Calculated properties

| compound | space group | method | remark | result |
|---|---|---|---|---|
| PbSe | Cmcm | r²SCAN+rVV10 | doubtful: it includes the strain energy of another functional's geometry | energy relative to the rocksalt structure 40.34 meV/atom |
| InGaS3 | R32 | GGA-PBEsol | - | lowest optical phonon at the zone centre (negative if imaginary) 65.92 cm⁻¹ |